DFT results

Mg3IrCu2 (P-3m1), point defect Cu_Mg (q = 0) (next to 5 Cu and 3 Ir), 48-atom cell by DFT (r2SCAN) → density of states N(E) averaged over approximately E_F ± 0.4 eV 0.305 states/eV per atom
HfTi4NbN6 (Pm) by OFR2 → density of states N(E) averaged over approximately E_F ± 0.4 eV 0.407 states/eV per atom
Hf2ZrIrN (Cmcm), point defect Ru_Ir, 1 in 6 by OFR2 → density of states N(E) averaged over approximately E_F ± 0.4 eV 0.523 states/eV per atom
Pd7InGe2 (Fmmm), point defect Sb_Ge, 1 in 6 by DFT (r2SCAN) → density of states N(E) averaged over approximately E_F ± 0.4 eV 0.321 states/eV per atom
Zr5Pb3 (P63/mcm), point defect Sn_Pb, 1 in 12 by TM → density of states N(E) averaged over approximately E_F ± 0.4 eV 0.704 states/eV per atom
Mg4RhCu3 (P4/mmm) by r2SCAN+SOC → density of states N(E) averaged over approximately E_F ± 0.4 eV 0.382 states/eV per atom
La2Pd4NiSb3 (P-4m2), point defect V_La (q = 0), 30-atom cell by hybrid DFT (HSE06) → density of states N(E) averaged over approximately E_F ± 0.4 eV 0.497 states/eV per atom
PtPd3Ga4 (R3), point defect Pd_Pt (q = 0), 32-atom cell by DFT (r2SCAN) → density of states N(E) averaged over approximately E_F ± 0.4 eV 0.254 states/eV per atom
Ga2NAs (R3m), point defect V_As (q = 0), 28-atom cell by DFT-LDA (remark: doubtful) → density of states N(E) averaged over approximately E_F ± 0.4 eV 0.106 states/eV per atom
InCrFBr2 (P4/mmm), point defect In_Cr (q = 0), 30-atom cell by DFT (r2SCAN) → density of states N(E) averaged over approximately E_F ± 0.4 eV 0.125 states/eV per atom, net spin magnetisation per cell 19 Bohr magnetons, maximum site-projected spin moment 3.201 Bohr magnetons
Hf3B2Bi (P63/mmc) by WC (remark: doubtful) → density of states N(E) averaged over approximately E_F ± 0.4 eV 0.414 states/eV per atom
Ti6PtNiSi8 (Pm), point defect V_Ti (q = 0) (site 2 of 6), 32-atom cell by DFT (r2SCAN) → density of states N(E) averaged over approximately E_F ± 0.4 eV 0.550 states/eV per atom
TiPt4S3Se7 (P3m1), point defect As_S (site 1 of 3), 1 in 9 by rev-vdW-DF2 → density of states N(E) averaged over approximately E_F ± 0.4 eV 0.253 states/eV per atom
InB4Sb5 (Cm) by optB88-vdW → density of states N(E) averaged over approximately E_F ± 0.4 eV 0.093 states/eV per atom
Ti4NbMo3C4 (R3m), point defect Nb_Ti (q = 0) (site 2 of 2), 24-atom cell by DFT (r2SCAN) → density of states N(E) averaged over approximately E_F ± 0.4 eV 0.711 states/eV per atom
MgPd5Te (P4/mmm), point defect Se_Te, 1 in 4 by SOGGA → density of states N(E) averaged over approximately E_F ± 0.4 eV 0.318 states/eV per atom
Ca2MgAg4Al3 (P-4m2), point defect Ti_Ca, 25% Ti by optB86b-vdW → density of states N(E) averaged over approximately E_F ± 0.4 eV 0.498 states/eV per atom, near-E_F spin polarization 0.35 %, net spin magnetisation per cell 0.319 Bohr magnetons, maximum site-projected spin moment 0.238 Bohr magnetons
CaLa2RhO6 (R-3) by DFT (PBEsol) → density of states N(E) averaged over approximately E_F ± 0.4 eV 0.469 states/eV per atom, near-E_F spin polarization -44.58 %, maximum site-projected spin moment 0.539 Bohr magnetons
FePdNi2B2 (Fmm2) by DFT (PBEsol) → density of states N(E) averaged over approximately E_F ± 0.4 eV 0.767 states/eV per atom, near-E_F spin polarization -27.24 %, maximum site-projected spin moment 1.876 Bohr magnetons
blue gold (AuIn2), point defect Mo_Au, 1 in 8 by HSEsol → density of states N(E) averaged over approximately E_F ± 0.4 eV 0.317 states/eV per atom
ScCu6Si2 (P4/mmm), Hf substituting for Sc, 1 in 4 by DFT-LDA → density of states N(E) averaged over approximately E_F ± 0.4 eV 0.334 states/eV per atom
AlB2-type ScB2 (P6/mmm) by hybrid DFT (HSE06) → density of states N(E) averaged over approximately E_F ± 0.4 eV 0.222 states/eV per atom
SnPtS2Te2 (Imm2) by DFT (PBEsol) → density of states N(E) averaged over approximately E_F ± 0.4 eV 0.279 states/eV per atom, isotropic shear modulus μ (Hill approximation) 19.23 GPa, aggregate Young's modulus Y (VRH) 48.08 GPa, Poisson's ratio ν_H in the Hill approximation 0.250, polycrystalline longitudinal elastic wave velocity v_l 2.909 km/s, polycrystalline transverse sound velocity 1.679 km/s
Mg2VRh5B2 (P4/mbm) by r2SCAN+D3(BJ)-ATM → density of states N(E) averaged over approximately E_F ± 0.4 eV 0.332 states/eV per atom, near-E_F spin polarization 31.31 %, maximum site-projected spin moment 0.696 Bohr magnetons
1T-zirconium ditelluride (P-3m1), point defect Ga_Zr, 25% Ga by LAK → density of states N(E) averaged over approximately E_F ± 0.4 eV 0.388 states/eV per atom
Ti6PtSn2 (P-62m), point defect Cd_Sn, 1 in 6 by DFT (PBEsol) → density of states N(E) averaged over approximately E_F ± 0.4 eV 1.101 states/eV per atom
Ba3CaSn2O9 (P-3m1) by DFT (PBEsol) → density of states N(E) averaged over approximately E_F ± 0.4 eV 0.815 states/eV per atom
V15W (Cmmm), neutral V vacancy (site 1 of 7), 32-atom cell by HISS → density of states N(E) averaged over approximately E_F ± 0.4 eV 1.101 states/eV per atom
ordered Ta0.75Nb0.25Mo (P4/mmm), point defect Zr_Ta (site 3 of 3), 1 in 12 by DFT (r2SCAN) → density of states N(E) averaged over approximately E_F ± 0.4 eV 0.760 states/eV per atom
IrRhNi2 (I-4m2), point defect Pt_Ir, 1 in 9 by DFT (r2SCAN) → density of states N(E) averaged over approximately E_F ± 0.4 eV 1.316 states/eV per atom
La2PtPd5 (Pbam) by DFT-LDA → density of states N(E) averaged over approximately E_F ± 0.4 eV 0.400 states/eV per atom
HfTiTe2 (P-62m) by DFT (r2SCAN) → density of states N(E) averaged over approximately E_F ± 0.4 eV 0.353 states/eV per atom, mixing energy relative to TiTe and HfTe in the P-6m2 structure 14.17 meV per atom